Computed values

Ni₈Zn in P-31m by r2SCAN+rVV10 → density 9.29 g/cm3, energy above the lowest-energy combination of other phases 22 meV atom⁻¹, cohesive energy per atom 4.59 eV atom⁻¹, DOS at E_F 1.06 per eV per atom
Ag2MgIn2S5 in C2221 by DFT-r2SCAN → density 4.34 g/cm3, energy above the lowest-energy combination of other phases 7 meV atom⁻¹, cohesive energy per atom 3.48 eV atom⁻¹
Mg2NF in I41/amd by DFT-r2SCAN → density 3.10 g/cm3, energy above the lowest-energy combination of other phases 4 meV atom⁻¹, cohesive energy per atom 4.29 eV atom⁻¹; vs experiment: density = 3.07 g/cm³ (tetragonal, X-ray density, powder X-ray diffraction)
Sr₄AlTaO₈ in Cmmm by DFT-r2SCAN → density 6.02 g/cm3, energy above the lowest-energy combination of other phases -6 meV atom⁻¹, cohesive energy per atom 6.23 eV atom⁻¹
DyNiGa2 in Cmcm by DFT-r2SCAN → density 8.83 g/cm3, energy above the lowest-energy combination of other phases -20 meV atom⁻¹, DOS at E_F 0.37 per eV per atom
HgCdSbCl in Pmma by r2SCAN+rVV10 → density 5.90 g/cm3, energy above the lowest-energy combination of other phases 67 meV atom⁻¹, cohesive energy per atom 2.03 eV atom⁻¹
Ni32B24C in C2, no spin by DFT-r2SCAN → density 7.55 g/cm3, cohesive energy per atom 5.58 eV atom⁻¹, DOS at E_F 0.386 per eV per atom
6H-BaTcO3 in P63/mmc by DFT-r2SCAN → density 6.93 g/cm3, energy above the lowest-energy combination of other phases -73 meV atom⁻¹, cohesive energy per atom 5.77 eV atom⁻¹
CuSn2 in Fm-3m by DFT-PBEsol → density 7.67 g/cm3, energy above the lowest-energy combination of other phases 42 meV atom⁻¹, DOS at E_F 0.39 per eV per atom
DyPt₃Si₂ in Imma by DFT-r2SCAN → density 13.29 g/cm3, energy above the lowest-energy combination of other phases 174 meV atom⁻¹, DOS at E_F 0.40 per eV per atom
ordered K₁.₅Na₀.₅FeO₄ in P-3m1 by r2SCAN+U → density 2.92 g/cm3, energy above the lowest-energy combination of other phases 89 meV atom⁻¹
NaAlPo2 in I4/mcm by r2SCAN+rVV10 → density 6.28 g/cm3, energy above the lowest-energy combination of other phases -32 meV atom⁻¹, cohesive energy per atom 3.02 eV atom⁻¹
Nb₄V₂Si₅ in Ibam by DFT-r2SCAN → density 6.35 g/cm3, energy above the lowest-energy combination of other phases -15 meV atom⁻¹, cohesive energy per atom 5.99 eV atom⁻¹, DOS at E_F 0.56 per eV per atom
Ti2ZnN in P63/mmc by DFT-PBEsol → density 5.70 g/cm3, energy above the lowest-energy combination of other phases 42 meV atom⁻¹, DOS at E_F 0.52 per eV per atom
Sc₁₇OsMo₃O₃₆ in P1 by DFT-r2SCAN → density 4.70 g/cm3, energy above the lowest-energy combination of other phases 41 meV atom⁻¹, cohesive energy per atom 6.77 eV atom⁻¹
bixbyite In2O3 in Ia-3 by DFT-r2SCAN → density 7.04 g/cm3, cohesive energy per atom 4.51 eV atom⁻¹; vs experiment: density = 7.179 g/cm³ (D5_3), cohesive energy = 2152 kJ/mol (cubic, atomization energy at 0 K)